Computed values

| Formula | Space group | Functional | Result |
|---|---|---|---|
| BaCa2MgSi2O8 | P-3 | r2SCAN | shear modulus 66 GPa; Young's modulus 166 GPa |
| ScCo2Si2 | I4/mmm | r2SCAN | formation energy -0.72 eV per atom |